Calculated properties

r2SCAN+rVV10 predicts that the etch step F(g) → F (on the site's own Ge), with none of the surface's bonds parted (the first reaction of F• near the Ge-Ge back bond of (*Ge)3GeCl) on Ge(111), with one Cl on each top Ge atom (1.25 nm² cell) (remark: not checked against measurements; a state is metallic, and so sensitive to the k-mesh) has a reaction energy ΔEr (product relative to isolated reactants) of -2.57 eV.
RPBE+D4 gives Co at the Cu(111)/h-BN interface (coherent, 2 BN layers) (area per solute 0.66 nm², supercell with 1:1 surface cells, rotation angle 0°, in-plane strains in BN of 0.7% and 0.7%) (remark: the same calculation in r2SCAN missed its lab check; an idealized interface, with no sites tried inside the BN; its dispersion energy is unsure; its electronic state is unsure) a solute-induced change in the work of separation per solute atom in the Rice-Wang model, solute on the Cu side after fracture (negative = embrittling) of 0.02 eV.
DFT-r2SCAN gives the 14 O atoms (those within 4 Å of the defect) at an O vacancy (charge +2; the missing O was bonded to 3 Ga; nearest metals Ga at 1.9 Å, Ga at 2.2 Å, Ga at 2.6 Å, In at 2.8 Å and Ga at 3.1 Å) in amorphous In-Ga-O with In:Ga = 1:2 (remark: not checked against measurements; a learned potential made the glass; includes a lasting rearrangement of the glass; without the cell's charged background, about 0.2 eV higher per unit of positive charge) a mean O 1s binding energy shift in the initial-state approximation, relative to the same atoms without the defect of 0.03 eV.
r2SCAN+rVV10 predicts that the etch step F(g) → F (on its neighbour Si), with the surface's Si-Si parted (the first reaction of F• near the C-Si back bond of (*Si)2CF2; once the site has reacted with 1 F2; C in place of the reacting Si atom) on Si(100)-(2×1) passivated with one F per dimer atom (two per dimer) (in-plane supercell area: 1.18 nm2) (remark: this method missed its lab check on barriers; a barrierless path may exist; a lower path may exist; another bond may react more easily; its electronic state is in doubt; semilocal DFT tends to lower or remove radicals' barriers; the etchant has already bound at the start; the path was followed in a higher electronic state; the saddle may be that of another motion) has an activation energy from the initial state of 0.58 eV and a saddle-point energy relative to the separated reactants of -2.74 eV.
r2SCAN+rVV10//rev-vdW-DF2 predicts that CH2C(O)CHC(CH)O adsorbed on RuAl(110) exposing both Al and Ru atoms (remark: the same calculation in rev-vdW-DF2 missed its lab check; the slab's lower magnetic state isn't used) has an E_f [CH4(g)/H2O(g)/H2(g) reference] of 5.33 eV.
r2SCAN+rVV10 predicts that C_Si at the coincidence-site-lattice interface between Si-terminated CoSi2(111) and bilayer graphene (most open Si site, substitutional, solute density 1 per 1.10 nm², matching ratio 3:7 surface cells, θ = 10.9°, graphene strain of 0.1% and 0.1%) (remark: not checked against measurements; an idealized interface, with no sites tried inside the graphene) has a segregation energy E_seg (zero: solute substituting in bulk CoSi2, negative: bound) of -0.72 eV.
HSE06-D3(BJ)//r2SCAN+rVV10 with a ωB97M-V cluster correction gives the etch step (*N)SiF3 + HF(g) + HF(g) → *NH + HF(g) + SiF4(g) (HF breaking the last Si-N back bond, with a second HF as the proton's relay; once the site has reacted with 2 HF) on β-phase Si3N4 (0001) surface functionalized with fluorine at 6.0 atoms/nm² and NH at 6.0 groups/nm² (lateral cell size: 1.50 nm²) (remark: r2SCAN+rVV10 missed its lab check on barriers) a reaction barrier measured from the adsorbed initial state of 1.41 eV, a saddle-point energy relative to the separated-reactant asymptote of 0.64 eV and a reverse barrier from the adsorbed products of 2.00 eV.
r2SCAN-D4/SMD//B3LYP-D4 with 12 explicit outer waters predicts that the aqueous equilibrium [Ce(H2O)8]³⁺ + CH3O3S⁻ ⇌ [Ce(CH3O3S)(H2O)8]²⁺ (ligand, in any protonation state: methanesulfonate) (remark: the same calculation in ωB97M-V/SMD missed its lab check; the method's mean absolute error on like measurements is 2.9 log units; Ce's f orbital was held fixed, which can move it by several kJ/mol) has a log stability constant (log₁₀ K) at 25 °C of 2.9.
DFT-PBEsol gives Zn ad-cluster of 5 atoms on Ir(111) (lowest-energy structure found, unreacted with the surface) (remark: the same calculation in r2SCAN+rVV10 missed its lab check; a larger cell may hold a lower, longer shape) an energy to remove one atom from the cluster as an isolated adatom of 0.34 eV.
DD-r2SCAN gives the vacancy–Sc complex (v_O–Sc_Hf) in hafnium zirconate (Pc) (on the O sublattice with 2 Hf and 1 Zr neighbours, average bond length 2.11 Å, total magnetization 1 μB for q = 0 and 0 μB for q = -1, in a metastable structure at q = -1) (remark: the host also self-traps holes; such values missed their lab check) an emission FWHM at 0 K for hole capture in charge state -1 of 0.50 eV.
DFT-r2SCAN predicts that the 10 non-hydroxyl O atoms (those within 4 Å of the defect) at interstitial H (charge +1; as a hydroxyl; nearest metals In at 2.7 Å, Zn at 2.9 Å, In at 3.0 Å, Zn at 3.0 Å and In at 3.0 Å) in amorphous In-Ga-Zn oxide (In:Ga:Zn = 2:2:1) (remark: not checked against measurements; a learned potential made the glass; includes a lasting rearrangement of the glass; without the cell's charged background, about 0.2 eV higher per unit of positive charge) has a mean O 1s binding energy shift in the initial-state approximation, relative to the same atoms without the defect of 0.01 eV.
DFT-r2SCAN predicts that an O atom (bonded to 1 In, 1 Ga and 2 Zn; 2.76 Å from the defect) at an O vacancy holding one H (charge +1; as H on metal; the missing O was bonded to 2 In and 1 Ga; nearest metals Ga at 1.9 Å, In at 2.3 Å, In at 2.3 Å, Zn at 3.0 Å and In at 3.7 Å) in amorphous mixed oxide of indium, gallium and zinc in the atomic proportions 1:2:1 (remark: such values missed their lab check; a learned potential made the glass) has a C_Q(¹⁷O) of 3.73 MHz and an electric-field-gradient (EFG) asymmetry η of 0.25.
DLPNO-CCSD(T)/CBS//B3LYP-D4 plus ωB97M-V/SMD solvation predicts that the aqueous oxidation of the Si-B bond of SiH2(OH)-BH3⁻ (a cluster model of boron-doped silicon) by H2O2 (3 further explicit waters, etchant at 1 mol/L, an alternative to the lowest path found, multistep oxidation) (remark: this method missed its lab check) has an overall free-energy barrier ΔG‡ (25 °C, largest climb from the reactants or any earlier minimum) of 144.7 kJ/mol.
r2SCAN on r2SCAN+rVV10 geometries predicts that the reaction Si-H + HCl → Si-Cl + H2 of one molecule with one Si-H bond in amorphous SiCN:H with a hydrogen content of 21 at.% (simulation cell Si46N32C26H28) (minimum encountered when sampling such bonds) (remark: barely checked against measurements; the glass is a bond-switching model; this glass's gap and easiest reactions may be those of defects; probably about 0.2 eV too low, to judge by coupled cluster on molecules) has an ETS (vs. free gas + empty glass) of 1.09 eV.
binary-encounter-Bethe (BEB) theory on G0W0 levels//ωB97X-D3(BJ) predicts that gaseous Sc(OMe)2 (name: dimethoxoscandium) (remark: not checked against measurements) has a Maxwellian electron-impact ionization rate coefficient at Te = 2 eV of 1.5e-15 m³/s, a Maxwellian electron-impact ionization rate coefficient at Te = 3 eV of 6.5e-15 m³/s, a Maxwellian electron-impact ionization rate coefficient at Te = 5 eV of 2.8e-14 m³/s and a Maxwellian electron-impact ionization rate coefficient at Te = 10 eV of 1.1e-13 m³/s.
r2SCAN+rVV10//rev-vdW-DF2 gives dissociation of Rh(acac)(CO)2* into Rh(CO)2* and acac* on Rh(111) holding 11.4 Al adatoms per nm² (1.57 nm² cell, acac: acetylacetonate) (remark: the same calculation in rev-vdW-DF2 missed its lab check on clean surfaces' barriers; the layer has a lower arrangement that the search missed; the barrier may be far too high, as the path may not begin at the reactant's lowest pose; the surface itself rearranges; the layer rearranges into a higher form than its reference, and a lower one may exist; the search may have missed a lower arrangement of the layer; the slab's lower magnetic state isn't used) a transition-state energy relative to the gas-phase reactant of -4.17 eV.
DFT-HSE06 gives a Si vacancy with added 4 H near the interface of SiO2 on the polar faces of 4H-SiC (0.7 Å from the SiO2/4H-SiC(0001) Si-face interface (interface 1), on the 4H-SiC side) (remark: one site in one model; a broken-symmetry spin state; its depth differs with its charge) a net spin moment, q = +2 of 0.00 μB and a highest Hirshfeld atomic spin density, on C, q = +2 of -0.58 μB.
optB88-vdW//rev-vdW-DF2 gives H2 on Al-terminated θ-CuAl2(001) with 21.9 preadsorbed H atoms per nm² (periodic surface cell of 1.46 square nanometres) (remark: the same calculation in rev-vdW-DF2 missed its lab check on clean surfaces; a stray imaginary mode, so a lower structure may lie near) an adsorption energy E_ads (negative = bound) of -0.06 eV and an E_ads − E_ads(clean surface), positive if weaker of 0.01 eV.
DFT-r2SCAN gives Sn on an interfacial Si site (coincidence interface, Si-terminated CoSi2(111) / Ru(0001)) (1 solute per 0.86 nm², 7:13 surface unit cell match, twist angle 5.2°, Ru strain 2% and 2%) (remark: not checked against measurements; an idealized interface, with no sites tried inside the Ru) an energy change on moving the solute from a substitutional site in bulk CoSi2 to the most stable segregation site of -0.48 eV.
DFT-r2SCAN predicts that an O atom (bonded to 1 In and 3 Zn; 2.93 Å from the defect) at an O vacancy holding one H (charge -1; as H on metal; the missing O was bonded to 1 In and 2 Zn; nearest metals Zn at 1.8 Å, In at 2.4 Å, Zn at 2.4 Å, In at 3.4 Å and Zn at 3.7 Å) in amorphous In-Zn oxide (In:Zn = 1:1) (remark: not checked against measurements; a learned potential made the glass; it may ionize in a larger cell; metals trap two of the electrons, and in HSE06 such forms are almost never as stable as charge +1; without the cell's charged background, about 0.2 eV higher per unit of positive charge; with the core hole its sign may differ) has an initial-state O 1s core-level shift (CLS) from the mean O binding energy in the defect-free film of -0.18 eV and an initial-state contribution to the O 1s binding energy shift, referenced to the same atom with no defect present of 0.15 eV.
rev-vdW-DF2 gives H in place of one Pd atom 4.5 Å below the Pd(111) surface (H sits at the side of the vacancy, whose formation is included) (remark: this method missed its lab check on pure metals) a defect formation energy of substitutional H at Pd site, referenced to gaseous ½ H2 and elemental solid Pd of 1.00 eV.
PBEsol ΔSCF on r2SCAN+rVV10 geometries gives a surface Ta atom (bonded to 5 N, and to Cl of the adsorbate; 0.6 Å below the adsorbate-free surface's top heavy atom; one of 3 alike) beside intact adsorbed SiCl4 on clean cubic TaN(100) in a distorted geometry (adsorbed at an areal density of 0.65/nm²) (remark: its lab check passed, but had no case like this; the thin slab distorts; the surface is metastable, as it has a lower form; partly dissociated, with a bond stretched by over 18%; the slab is probably too thin, so it may be 0.4 eV off; at best metastable, as a reacted form is lower) a ΔBE(Ta 4f7/2) vs. the substrate peak of -0.16 eV.
LAK on r2SCAN geometries gives a Zn atom (with a share of the trapped electrons; neighbours O at 1.97, 2.05 and 2.22 Å; nearest metal Zn at 2.34 Å; 2.39 Å from the defect) at interstitial H (charge -1; as a hydroxyl; nearest metals Zn at 2.2 Å, Zn at 2.4 Å, Zn at 2.4 Å, Zn at 2.4 Å and Zn at 2.7 Å) in amorphous Ga-Zn oxide (Ga:Zn = 1:2) (remark: such values missed their lab check; a learned potential made the glass; metals trap two of the electrons, and in HSE06 such forms are almost never as stable as charge +1; includes a lasting rearrangement of the glass; the sign means little, as η is near 1) a ⁶⁷Zn C_Q of 26.5 MHz and an electric-field-gradient (EFG) asymmetry η of 0.90.
PBEsol on HSE06 geometries gives the B–B complex (B_Mg–B_Mg) in rocksalt magnesium monoxide (charge +1, spin 1/2, about C2 symmetry, nucleus: O with 6 Mg at 2.01 to 2.15 Å, 4.04 Å from the atom with the most spin, mean of 2 alike) (remark: this charge is never the stable one) a Fermi contact hyperfine coupling a_iso of ¹⁷O of -1.77 MHz, an anisotropic ¹⁷O hyperfine coupling constant b (A∥ = a + 2b) of -0.45 MHz, a ¹⁷O quadrupole coupling constant of -0.33 MHz and a Voronoi atomic spin population ρ of 0.003 electrons.
DFT-HSE06 gives Ta incorporated on the Al sublattice in α-aluminum(III) oxide (0 charge state, S = 1, near-C3 symmetry) a spin population summed over all Al atoms of 0.07 electrons, a spin population summed over all O atoms of 0.52 electrons and a spin population summed over all Ta atoms of 1.41 electrons.
RPBE ΔSCF on r2SCAN+rVV10 geometries gives a C atom (in C4H10O2P; bonded to 3 H and C) of reacted BuPO3H2 (split into C4H10O2P (on W) and OH (on W)) on pristine tungsten (110) substrate (adsorbed at an areal density of 0.67/nm²) (remark: its lab check passed, but had no case like this; other products may be lower) an EB(C 1s) (EF = 0, calibrated to one experimental line) of 284.67 eV.
r2SCAN on HSE06 geometries gives the Cl–C complex (Cl_O–C_O) in monoclinic zirconium(IV) oxide (charge -2, spin 1/2, on the O site with 4 Zr at a mean 2.21 Å and the O site with 3 Zr at a mean 2.09 Å, about C1 symmetry, nucleus: Zr with 7 O at 2.06 to 2.29 Å, 5.55 Å from the atom with the most spin) (remark: hardly checked against measurements for such a metal; the orbital term is left out, and may be large; the isotropic part lacks core polarization; in a test radical the isotropic part was over 25% off the all-electron value) a ⁹¹Zr dipolar hyperfine term T (A∥ = a_iso + 2T) of 0.36 MHz.
PBEsol ΔSCF on r2SCAN+rVV10 geometries gives a C atom (in C6H16NSi; bonded to 3 H and C; one of 4 alike) of reacted SiH3(NiPr2) (split into C6H16NSi (on Hf and O) and H (on Hf)) on clean (001) face of HfO2 in the monoclinic phase (adsorbed at an areal density of 0.95/nm²) (remark: its lab check passed, but had no case like this; the surface is metastable, as it has a lower form; other products may be lower) a C 1s binding energy (referenced to the vacuum level of the adsorbate-free surface, calibrated to one measured line) of 290.28 eV.
r2SCAN on HSE06 geometries predicts that Mn incorporated on the Ti sublattice in tetragonal strontium titanium trioxide (I4/mcm) (q = -2, S = 5/2, approximately Ci symmetry) (remark: some of the distortion may be the host's own) has a spin population summed over all Mn atoms of 4.38 electrons, a spin population summed over all O atoms of 0.29 electrons, a spin population summed over all Sr atoms of 0.00 electrons and a spin population summed over all Ti atoms of 0.34 electrons.
PBE0-D3(BJ)/SMD//B3LYP-D4 predicts that the attack of H3PO4(aq) that breaks the Si–N bond of SiF3-NHSi(NH2)3 (a cluster representing silicon nitride) (+3 explicit H2O, 1 M etchant, associative route, 2nd alternative to the lowest route found) (remark: this method missed its lab check; ωB97M-V's Si-N barriers are far below those from measured etch rates) has an overall free-energy barrier ΔG‡ (25 °C, largest climb from the reactants or any earlier minimum) of 44.7 kJ/mol.
PW6B95-D3(BJ)//ωB97X-D3(BJ) predicts that the protonolysis reaction SnCl4 + CH3C(O)OH → Sn(CH3C(O)O)Cl3 + HCl in the gas phase has a 298 K reaction enthalpy of 24.1 kJ/mol.
HSE06 (relaxed in HSE06) predicts that F-doped amorphous Ga-Zn-O (one F_O, Ga:Zn = 2:1) (O site originally coordinated by three Ga atoms at 1.89, 1.93 and 1.96 Å) (remark: a learned potential made the glass; not checked against measurements; one site in one model; one of its charges may have a lower form; includes a lasting rearrangement of the glass) has a (+/-) level's depth below the conduction band minimum of -0.01 eV.